Calculated properties

amorphous In-Ga oxide (In:Ga = 2:1), Ga atom (bonded to 4 O at 1.81 to 1.88 Å) (the lower in coupling of 2 such), defect-free, quenched sample 2 / r2SCAN with semicore states (remark: such values missed their lab check; a learned potential made the glass) / nuclear quadrupole coupling constant C_Q of ⁷¹Ga 14.7 MHz
non-crystalline In–Ga–Zn oxide with [In]:[Ga]:[Zn] = 1:2:1, O atom (bonded to 1 In and 2 Ga; 3.95 Å from the defect) at an O vacancy holding two H (charge 0; as two H on metals; the missing O was bonded to 1 Ga and 3 Zn; nearest metals Zn at 1.7 Å, Zn at 1.9 Å, Zn at 1.9 Å, Ga at 2.4 Å and In at 3.5 Å) / r2SCAN (remark: not checked against measurements; a learned potential made the glass; includes a lasting rearrangement of the glass; with the core hole its sign may differ) / initial-state ΔBE(O 1s) vs. the O mean in the defect-free film 0.10 eV / defect-induced initial-state shift in the O 1s binding energy of the same atom 0.02 eV
dissociation of gaseous CHF2CF2⁺ into CHF2CF and F⁺, parent molecule: 1,1,2,2-tetrafluoroethyl radical / ωB97M-V//ωB97X-D3(BJ) (remark: not checked against measurements) / D(0 K) 13.36 eV
copper (space group No. 225), Ta_Cu-O_i pair, cell with 108 lattice sites, defect–defect distance 4.13 Å, 1 bridging host atom, O 6-fold coordinated to Cu / r2SCAN (remark: not checked against measurements) / binding energy (positive for attraction) 0.065 eV
amorphous InGaZnO4 with a low mass density of 4.75 g cm⁻³, O atom (bonded to 1 In and 2 Ga; 2.89 Å from the defect) at an O vacancy holding two H (charge +2; as one H on metal and a hydroxyl; the missing O was bonded to 1 In, 1 Ga and 1 Zn; nearest metals Ga at 1.8 Å, In at 2.1 Å, Zn at 2.6 Å, Ga at 3.1 Å and Zn at 3.8 Å) / HSE06 on r2SCAN geometries (remark: such values missed their lab check; a learned potential made the glass) / NQCC C_Q for ¹⁷O 5.81 MHz
gaseous Ir(OH)2⁺, cation of: dihydroxoiridium / ωB97M-V//ωB97X-D3(BJ) / 2S+1 (ground state) 1
oxygen transfer to the surface (CO2* → CO* + O*) on tetragonal MoSi2(112) with Si termination and an initial O adatom density of 12.1 nm⁻², 1.24 nm² surface supercell / rev-vdW-DF2 (remark: this method missed its lab check on clean surfaces' barriers; the surface itself rearranges; the layer rearranges into a higher form than its reference, and a lower one may exist; the layer has a lower arrangement that the search missed; the barrier may be too high, as the path starts above the reactants' lowest state; may include a further rebuilding of the surface) / Ea,rev (from separately adsorbed products) 1.56 eV
CH3C(CH2)(CH3)NH2 on β-Mo2N(001) with both Mo and N atoms in the terminating layer / rev-vdW-DF2 (remark: this method missed its lab check) / formation energy w.r.t. CH4(g) + NH3(g) + H2(g) 1.28 eV
O–Si bond scission in adsorbed SiO on Mo(110) with an O precoverage of 10.7 × 10^14 cm⁻², 1.12 nm² surface supercell / optB88-vdW//rev-vdW-DF2 (remark: the same calculation in rev-vdW-DF2 missed its lab check on clean surfaces' barriers; the layer has a lower arrangement that the search missed; the saddle has no imaginary mode on a rigid slab; the layer rearranges into a higher form than its reference, and a lower one may exist) / ETS − EIS, with the adsorbed reactant as initial state 0.76 eV / Ea,rev (from separately adsorbed products) 1.02 eV / TS energy shift, covered minus clean surface, gas-referenced 1.27 eV
an isolated pair of neutral Ru and Tl atoms, lowest electronic state found, relative to the separate atoms / scalar-relativistic PBE0 (remark: not checked against measurements) / interaction potential at an internuclear distance of 0.4 Å 8023.1 eV / interaction potential at an internuclear distance of 0.45 Å 5593.9 eV / interaction potential at an internuclear distance of 0.5 Å 4011.6 eV / interaction potential at an internuclear distance of 0.6 Å 2215.4 eV / interaction potential at an internuclear distance of 0.7 Å 1282.5 eV / interaction potential at an internuclear distance of 0.8 Å 755.3 eV
Si3N4(0001) (β phase, NH2: 6.0 nm⁻², NH: 6.0 nm⁻²), Cl atom (in ClHSi; bonded to Si; accepting 2 H bonds from N) of the adsorbed product of the step N-H* + N-SiHCl2* → (N)2SiHCl* + HCl (earlier: SiHCl3 binds at N-H and loses Cl as HCl), adsorbed at a surface density of 0.67 × 10¹⁴ per cm² / r2SCAN ΔSCF on r2SCAN+rVV10 geometries (remark: not checked against measurements; the product may have lower forms) / ΔEB(Cl 2p3/2) relative to Si-bonded Cl in SiHCl3 gas -3.14 eV / ΔBE_initial(Cl 2p3/2) vs. Cl bonded to Si in SiHCl3(g) -1.88 eV / screening contribution to the Cl 2p3/2 binding energy shift with respect to Cl bound to Si in gaseous SiHCl3 -1.26 eV
Si (Fd-3m) with As on 0.781% of the Si sites (3.9×10²⁰ cm⁻³), periodic array of neutral dopants, at the undoped r2SCAN lattice, no spin-orbit coupling / LAK on r2SCAN geometries (remark: not checked against measurements) / zone-folding-corrected Fermi velocity ratio vF(doped)/vF(undoped band) 0.97 / retained spectral weight (unfolded band, Fermi surface) 88 % / As-projected weight of the band at EF 4.0 % / wavefunction weight of the undoped band on the replaced atom at kF 0.8 %
the gas-phase dissociative ionization e⁻ + WBr4 → WBr3 + Br⁺ + 2 e⁻ / B2GP-PLYP-D3(BJ)//ωB97X-D3(BJ) (remark: not checked against measurements) / Eth (thermochemical, 0 K) 15.14 eV
GaN (wurtzite), Hf content 12.5% of cation sites, compensating cation vacancies 4.17% of cation sites, σ = 0, single SQS configuration, Ga40Hf6N48 / r2SCAN+rVV10 / average Bader charge of Ga 1.66 e / average Bader charge of Hf 2.36 e / average Bader charge of N -1.68 e
rutile titania, Ni_Ti center, growth conditions chosen to minimise the dopant's formation energy, chemical potentials of -1.42 eV (Ni) and -7.76 eV (Ti) referenced to the elements / r2SCAN with HSE06 band edges (remark: a lower state may be missing; not checked against measurements) / E_f(q = -4, EF = E_VBM) 10.86 eV
B2 IrAl (space group No. 221), r2SCAN lattice parameters and atomic positions / PBEsol / mean Fermi velocity vF 9.00 ×10⁵ m/s